Within v2-sregTM, an Ag atom occupying a Cu lattice site (Ag_Cu) in PtPd6Cu [P4/mmm, #123] (1 in 4) is found to have a density of states within about 0.4 eV of the Fermi energy of 1.466 states/eV per atom.

Within r2SCAN+SOC, BaCu2P4 [Fddd, #70] is found to have a density of states within about 0.4 eV of the Fermi energy of 0.149 states/eV per atom.